First-principles data

GGA-PBEsol predicts that In2ZnTi (P4/mmm, #123) has a mean density of states in a window of roughly ±0.4 eV centred on EF of 0.411 states/eV per atom.

PET-OMAD-S+D3(BJ) (machine-learned potential) predicts that a (11-20) slab of AlZnAsS (R3m, #160) (slab thickness = 5.9 Å) has a γ_surf of 0.92 J/m^2.